Calculated properties

At the phonons alone in r2SCAN, at 300 K level, Be<sub>2</sub>ScP<sub>2</sub> (P-3m1) shows a mean free path of conduction electrons at 300 K with the r2SCAN meta-GGA of 8.7 nm.

According to phonons alone in r2SCAN, at 300 K, Ti2TcRh (Fm-3m) has a mean free path of conduction electrons at 300 K with the r2SCAN meta-GGA of 27.2 nm.

According to phonons alone in r2SCAN, at 300 K, PdBaSb (P6<sub>3</sub>/mmc) has a mean free path of conduction electrons at 300 K with the r2SCAN meta-GGA of 7.5 nm.

According to phonons alone in r2SCAN, at 300 K, Ti<sub>2</sub>Ge<sub>2</sub>SbTe (P4mm) has a mean free path of conduction electrons at 300 K with the r2SCAN meta-GGA of 8.2 nm.

At the phonons alone in r2SCAN, at 300 K level, AlSc<sub>3</sub>Cl<sub>3</sub> (Pm-3m) shows a mean free path of conduction electrons at 300 K with the r2SCAN meta-GGA of 13.2 nm.

At the phonons alone in r2SCAN, at 300 K level, PtOsSc<sub>2</sub> (Fm-3m) shows a mean free path of conduction electrons at 300 K with the r2SCAN meta-GGA of 60.4 nm.

At the phonons alone in r2SCAN, at 300 K level, BiPbTh<sub>2</sub>Po<sub>2</sub> (P-4m2) shows a mean free path of conduction electrons at 300 K with the r2SCAN meta-GGA of 13.4 nm.

According to phonons alone in r2SCAN, at 300 K, AuHf (P4/nmm) has a mean free path of conduction electrons at 300 K with the r2SCAN meta-GGA of 9.6 nm.

According to phonons alone in r2SCAN, at 300 K, Sn<sub>2</sub>La (Cmmm) has a mean free path of conduction electrons at 300 K with the r2SCAN meta-GGA of 5.5 nm.

At the phonons alone in r2SCAN, at 300 K level, Ag<sub>2</sub>YLa (Fm-3m) shows a mean free path of conduction electrons at 300 K with the r2SCAN meta-GGA of 4.8 nm.

According to phonons alone in r2SCAN, at 300 K, InTi<sub>2</sub>C MAX phase has a mean free path of conduction electrons at 300 K with the r2SCAN meta-GGA of 18.3 nm.

According to phonons alone in r2SCAN, at 300 K, SrTlSn (P63mc) has a mean free path of conduction electrons at 300 K with the r2SCAN meta-GGA of 5.2 nm.

According to phonons alone in r2SCAN, at 300 K, TiVB2P (P3m1) has a mean free path of conduction electrons at 300 K with the r2SCAN meta-GGA of 18.2 nm.

According to phonons alone in r2SCAN, at 300 K, Cu<sub>2</sub>BaKSb<sub>2</sub> (P-3m1) has a mean free path of conduction electrons at 300 K with the r2SCAN meta-GGA of 19.0 nm.

According to phonons alone in r2SCAN, at 300 K, CaSiH (R-3m) has a mean free path of conduction electrons at 300 K with the r2SCAN meta-GGA of 7.6 nm.

According to phonons alone in r2SCAN, at 300 K, breithauptite (nickel antimonide) has a mean free path of conduction electrons at 300 K with the r2SCAN meta-GGA of 13.0 nm.